DFT results

| compound | case | method | remark | thermodynamic threshold (T = 0 K) [eV] |
|---|---|---|---|---|
| gas-phase dissociative electron attachment e⁻ + Zr(MeCp)2Me → Zr(MeCp)2 + CH3⁻ | - | B2GP-PLYP-D3(BJ)//ωB97X-D3(BJ) | not checked against measurements | 3.05 |
| gas-phase dissociative electron attachment e⁻ + Cu(OiPr) → Cu + OiPr⁻ | - | B2GP-PLYP-D3(BJ)//ωB97X-D3(BJ) | not checked against measurements | 0.91 |
| O⁻ production by DEA to gas-phase IrOF₄ with IrF₄ as the neutral fragment | - | CCSD(T)//ωB97X-D3(BJ) | not checked against measurements; some of this molecule's thresholds have a large triples correction | 1.35 |
| gas-phase dissociative ionization e⁻ + mmp → CH3OCH2C(CH3)2 + O⁺ + 2 e⁻ | parent molecule: 1-methoxy-2-methyl-2-propoxyl radical | r²SCAN-D4//ωB97X-D3(BJ) | not checked against measurements | 17.72 |
| dissociative electron ionisation of an isolated RuClBr₂ molecule into RuBr₂⁺, atomic chlorine and 2 outgoing electrons | - | ωB97M-V//ωB97X-D3(BJ) | not checked against measurements; a ground state's spin is unsure | 11.80 |
| gas-phase dissociative electron attachment e⁻ + InMe(tBu) → InMe⁻ + tBu | - | PBE0-D3(BJ)//ωB97X-D3(BJ) | not checked against measurements | 0.39 |
| gas-phase dissociative electron attachment e⁻ + Si(OH)(OtBu)3 → Si(OtBu)3⁻ + OH | - | r²SCAN-D4//ωB97X-D3(BJ) | not checked against measurements | 4.56 |
| gas-phase ion-pair formation e⁻ + CH2Ph → C7H6⁺ (SMILES [CH]c1ccccc1) + H⁻ + e⁻ | parent molecule: benzyl radical | PBE0-D3(BJ)//ωB97X-D3(BJ) | not checked against measurements | 11.47 |
| gas-phase ion-pair formation e⁻ + GaMe2(nPr) → GaMe2⁺ + nPr⁻ + e⁻ | - | r²SCAN-D4//ωB97X-D3(BJ) | not checked against measurements | 9.00 |
| gas-phase DEA reaction CH₃CF₃ + e⁻ → CH₃CF₂⁻ + F | parent molecule: 1,1,1-trifluoroethane | CCSD(T)//ωB97X-D3(BJ) | not checked against measurements | 4.72 |
| gas-phase DEA channel RuF(CO)₂ + e⁻ → RuF(CO)⁻ + CO | - | ωB97M-V//ωB97X-D3(BJ) | not checked against measurements | -0.12 |
| gas-phase ion-pair formation e⁻ + GaMe3(NHMe2) → GaMe3⁻ + HNMe2⁺ + e⁻ | - | PBE0-D3(BJ)//ωB97X-D3(BJ) | not checked against measurements | 9.00 |
| the gas-phase ion-pair formation e⁻ + ZnEt(vinyl) → ZnEt⁺ + C2H3⁻ + e⁻ | - | CCSD(T)//ωB97X-D3(BJ) | not checked against measurements | 9.81 |
| the gas-phase dissociative ionization e⁻ + Al(tBu)Cl2 → AlCl2⁺ + tBu + 2 e⁻ | - | r²SCAN-D4//ωB97X-D3(BJ) | not checked against measurements | 10.60 |
| gas-phase ion-pair dissociation e⁻ + SnClBr₃ → SnClBr₂⁺ + Br⁻ + e⁻ | - | CCSD(T)//ωB97X-D3(BJ) | not checked against measurements | 8.08 |
| the gas-phase dissociative electron attachment e⁻ + ZrCpF → ZrCp⁻ + F | - | r²SCAN-D4//ωB97X-D3(BJ) | not checked against measurements | 6.22 |
| H⁻ production by DEA to gas-phase CH₂FCHF with CH₂FCF as the neutral fragment | parent molecule: 1,2-difluoroethyl radical | ωB97M-V//ωB97X-D3(BJ) | not checked against measurements | 2.99 |
| the gas-phase dissociative ionization e⁻ + GeMe3(OCH2CF3) → GeMe2(OCH2CF3)⁺ + CH3 + 2 e⁻ | - | ωB97M-V//ωB97X-D3(BJ) | not checked against measurements | 9.82 |
| gas-phase dissociative ionization e⁻ + Sn(OH)(acac) → Sn(OH)⁺ + acac + 2 e⁻ | acac: acetylacetonato | ωB97M-V//ωB97X-D3(BJ) | not checked against measurements | 10.60 |
| dissociative electron attachment to gas-phase Ti(OH) giving OH⁻ and Ti | - | CCSD(T)//ωB97X-D3(BJ) | not checked against measurements; a ground state's spin is unsure | 2.59 |
| electron-induced loss of a singly charged chlorine cation from gas-phase OsOCl₂ leaving neutral OsOCl and 2 free electrons | - | r²SCAN-D4//ωB97X-D3(BJ) | not checked against measurements; includes a large, rough spin-orbit shift | 16.86 |
| gas-phase dissociative electron attachment e⁻ + MoO2(OEt) → MoO(OEt) + O⁻ | - | PBE0-D3(BJ)//ωB97X-D3(BJ) | not checked against measurements | 4.78 |
| gas-phase DEA pathway from BF(OH) to the fragment anion OH⁻ and its neutral counterpart BF | - | ωB97M-V//ωB97X-D3(BJ) | not checked against measurements | 2.20 |
| gas-phase ion-pair dissociation e⁻ + BCl(OH₂) → B(OH₂)⁺ + Cl⁻ + e⁻ | - | PBE0-D3(BJ)//ωB97X-D3(BJ) | not checked against measurements | 7.92 |